Simulation summary

FeIr₄ [C2/m, monoclinic] (-3% (001) biaxial strain) was studied in DFT-PBEsol, where its density of states within about 0.4 eV of the Fermi level equals 0.956 states/eV per atom, its largest spin moment on one atom equals 2.117 μB, its energy relative to the unstrained cell equals 52.61 meV/atom and its mean in-plane stress, positive in tension equals -21.76 GPa. VCoNi₂Si₈ [R-3m, rhombohedral] (at 6 GPa) was studied in r2SCAN+SOC, where its density of states within about 0.4 eV of the Fermi level equals 0.307 states/eV per atom. LaAuTiO₄ [P4/nmm, tetragonal] (at 9 GPa) was studied in vdW-DF-C09, where its density of states within about 0.4 eV of the Fermi level equals 0.101 states/eV per atom. Within rev-vdW-DF2, Sn₃TiS₄Se₄ [P2/m, monoclinic] is found to have a density of states within about 0.4 eV of the Fermi level of 0.211 states/eV per atom. FePt12In3 [P4/mmm] was studied in mBEEF, where its density of states within about 0.4 eV of the Fermi level equals 0.640 states/eV per atom, its spin polarisation near the Fermi level equals 4.03 % and its largest spin moment on one atom equals 3.624 μB. Hf₃TiRh₄Si₄ [Cc, monoclinic] was studied in HSE12, where its density of states within about 0.4 eV of the Fermi level equals 0.449 states/eV per atom. Ni2MnFe [Pmmm] was studied in DFT-r2SCAN, where its density of states within about 0.4 eV of the Fermi level equals 0.652 states/eV per atom, its spin polarisation near the Fermi level equals -27.55 % and its largest spin moment on one atom equals 3.383 μB. ZrNbSe₃Te [Pm, monoclinic] ((001) in-plane biaxial strain of +3%, no out-of-plane cell relaxation) was studied in HSE12s, where its density of states within about 0.4 eV of the Fermi level equals 0.478 states/eV per atom.